First-principles data

Calculations on scandium diffusion via vacancies in TaN (P-6m2, hexagonal) (substitutional on the Ta site, paired with V_Ta) with PBEsol on r2SCAN geometries (remark: the same calculation in r2SCAN missed its lab check) yield an activation energy of diffusion at a fixed vacancy concentration of 3.32 eV.
Calculations on tin diffusion via vacancies in IrAl (Pm-3m, cubic) (substitutional on the Al site, paired with V_Al) with optB86b-vdW on r2SCAN geometries (remark: the same calculation in r2SCAN missed its lab check; an upper bound) yield an activation energy of diffusion at a fixed vacancy concentration of 1.57 eV.
With PBEsol on r2SCAN geometries, we obtain for Pd migration by the vacancy mechanism in Mo2C (Pbcn) (on Mo's site, paired with a vacancy of Mo, axes a < c < b) (remark: the same calculation in r2SCAN missed its lab check) an activation energy of diffusion at a fixed vacancy concentration of 2.52 eV.
Calculations on Os migration by the vacancy mechanism in MoC (P-6m2) (on Mo's site, paired with a vacancy of Mo) with PBEsol on r2SCAN geometries (remark: the same calculation in r2SCAN missed its lab check) yield an activation energy of diffusion at a fixed vacancy concentration of 3.27 eV.
Calculations on germanium diffusion via vacancies in Ni<sub>3</sub>Si (Pm-3m, cubic) (from substitutional Ge on the Ni sublattice plus an Ni vacancy, the most stable pair having Ge on an Si site) with DFT-r2SCAN (remark: this method missed its lab check; an upper bound) yield an activation energy of diffusion at a fixed vacancy concentration of 0.82 eV.
With PBEsol on r2SCAN geometries, we obtain for palladium diffusion via vacancies in Ta<sub>2</sub>AlC (P6<sub>3</sub>/mmc, hexagonal) (substitutional on the Al site, paired with V_Al) (remark: the same calculation in r2SCAN missed its lab check) an activation energy of diffusion at a fixed vacancy concentration of 0.86 eV.
Calculations on zirconium diffusion via vacancies in Ta<sub>2</sub>N (P-31m, trigonal) (substitutional on the Ta site, paired with V_Ta) with optB86b-vdW on r2SCAN geometries (remark: the same calculation in r2SCAN missed its lab check) yield an activation energy of diffusion at a fixed vacancy concentration of 3.51 eV.
Calculations on manganese diffusion via vacancies in VN (P-6m2, hexagonal) (substitutional on the N site, paired with V_N) with DFT-r2SCAN (remark: this method missed its lab check; a lower path may be missing) yield an activation energy of diffusion at a fixed vacancy concentration of 2.88 eV.